First-principles data

* RhPt2Zn(11-20) slab (No. 166), film 9.6 angstroms in thickness: r2SCAN+D3(BJ) magnetic moment 0.4 μB/atom
* Zr2CoNi (P21/m): GGA-PBEsol formation energy -0.4 eV/atom
* Sc4As2SeS (No. 10): r²SCAN density of states within about 0.4 eV of the Fermi level 0.398 states/eV per atom
* Cs5AuAsP (No. 160): mBJ hole mass (harmonic mean over directions) 0.941 m_e
* ZrNiCuSi2 (No. 119): HSE06 theoretical band gap 0.0 eV
* Ba2Ag (No. 157), neutral vacant Ba site (4-fold site), in the barium-rich limit, using a cell of 27 atoms: GGA-PBEsol formation energy 0.6 eV
* CoNi3Ag2Al6 (I4mm): PBEsol+SOC density of states within about 0.4 eV of the Fermi level 0.426 states/eV per atom
* NbPt2(110) slab (No. 139), film 7.2 angstroms in thickness: TASK density of states within about 0.2 eV of the Fermi level 0.521 states/eV per atom